Calculated properties

Q: What does HSE06 give for Cs₂O₂ (cesium peroxide) [#71]?
A: The electronic permittivity is 2.84, the refractive index is 1.69, the birefringence is 0.027, the reflectance below the gap is 0.065 and the electronic polarisability is 9.24 Å³ per formula unit.